Calculated properties

We ran PBEsol on Cu7SrO12 in Im-3, #204 and found that its ρ_calc is 6.290 g/cm^3, its mean nearest-neighbour distance is 1.911 angstrom, its lattice parameter along the a axis is 7.259 angstrom and its average distance from the Cu site to its first coordination shell is 1.918 angstrom.

When C5Cl3MnO5Sn in P21/c (+2% biaxial strain in the (001) plane) is calculated with r2SCAN, the average electron effective mass is 1.97 m_e.

When CoVGe2 in P4/nmm, #129 (+0.5% (001) biaxial strain) is calculated with HISS, the calculated E_gap is 0.00 eV.

We ran LDA on Pd6CrY in P4/mmm, #123 (remark: not the ground state; without LO-TO splitting) and found that its highest Γ-point phonon frequency is 224 1/cm.

When VAlO3 in C2/m, #12 (120° spiral spin structure) is calculated with LDA, the net spin moment is 0.00 Bohr magnetons per atom.

When γ-germanium nitride (-2.4% (110) biaxial strain) is calculated with PBEsol, the m_h* (harmonic average over directions) is 0.875 m_e, the median photon energy of the optical transitions is 7.966 eV and the avg. in-plane stress (+ = tension) is -14.40 GPa.

We ran PBEsol on AgMn4C2As in P-6m2, #187 and found that its net spin moment is 1.00 Bohr magnetons per atom.

We ran PBEsol on La4As2SSe2 in C2/m, #12 and found that its volume is 27.2 Å3/atom.

We ran PBEsol on VB3 in R-3m, #166 (uniaxially strained by +0.8% along [1-100]) and found that its electronic density of states near the Fermi level (within about 0.2 eV) is 0.167 states/eV per atom, its E_strain is 0.802 meV/atom and its stress along the uniaxial loading direction (positive for tension) is 4.301 GPa.

We ran HSE12 on SnLaSbO6 in P312, #149 and found that its calculated E_gap is 5.58 eV.

When Ge7Si6C in R3m, #160 is calculated with LDA, the electronic density of states near the Fermi level (within about 0.4 eV) is 0.075 states/eV per atom.

When TaY2N3O in Immm, #71 is calculated with r2SCAN, the volume is 13.6 Å3/atom.

We ran PBEsol+DMFT on GaCoF6 in R-3 (+0.75% uniaxial strain along [0001]) and found that its long-time d-shell moment in the paramagnet (maximum over sites) is 3.820 Bohr magnetons and its highest instantaneous on-site magnetic moment of the d electrons is 3.841 Bohr magnetons.

When Ho2CN2O2 in P-3m1, #164 is calculated with PBEsol+SOC, the net spin moment is 1.11 Bohr magnetons per atom.

When TiSi3NbC5 in P3m1, #156 (uniaxially strained by +0.5% along [0001]) is calculated with r2SCAN, the lattice parameter along the a axis is 3.180 angstrom, the unit-cell parameter c is 13.38 angstrom, the ρ_calc is 4.042 g/cm^3, the mean nearest-neighbour distance is 1.934 angstrom, the shortest Nb–X distance (X in the first shell) is 2.021 angstrom and the maximum distance from Nb to its first-shell neighbors is 2.179 angstrom.

We ran SevenNet-0 (machine-learned potential) on ZnLa3N in P4/mmm, #123 and found that its E_f is -0.66 eV/atom.

We ran evGW0@r²SCAN on GaSrSiH in P3m1, #156 (+2.4% biaxial strain in (10-10), no Poisson relaxation) and found that its calculated minimum direct band gap is 1.741 eV.

When Ti4GaSiC2 in P-6m2 is calculated with PET-OMat-S (machine-learned potential), the E_f is -0.80 eV/atom.

When GaBPAs in R3m, #160 (+2.4% (0001) biaxial strain) is calculated with PET-MAD-S 1.6 (machine-learned potential) (remark: without LO-TO splitting), the highest Γ-point phonon frequency is 693 1/cm.

When Sn3Sr4O10 in I4/mmm, #139 (+2.4% (100) biaxial strain) is calculated with r²SCAN50, the calculated E_gap is 6.58 eV.

We ran CHGNet 0.3.0 (machine-learned potential) on cobalt mononitride in F-43m, #216 (+2% biaxial strain in (110), no Poisson relaxation) and found that its E_strain is 7.305 meV/atom and its avg. in-plane stress (+ = tension) is 5.745 GPa.

We ran optPBE-vdW on SnPt5Sb in P4/mmm, #123 and found that its E_f is -0.27 eV/atom.

We ran PET-OMat-S (machine-learned potential) on Ag2CdSnSe3Te in Amm2 and found that its Voigt–Reuss–Hill shear modulus is 11.41 GPa, its aggregate Young's modulus Y (VRH) is 31.20 GPa, its highest zone-center phonon frequency of the computed cell is 210.7 1/cm, its relative energy vs. Cm ordering is 27.30 meV/atom, its Voigt-Reuss-Hill Poisson ratio ν_VRH is 0.367 and its polycrystalline longitudinal sound velocity is 3.141 km/s.

We ran N12 on InRhU in P-62m, #189 and found that its electronic density of states near the Fermi level (within about 0.2 eV) is 2.026 states/eV per atom, its electron spin polarization in an energy window around E_F is 53.12 % and its largest local magnetic moment (spin contribution) is 2.009 Bohr magnetons.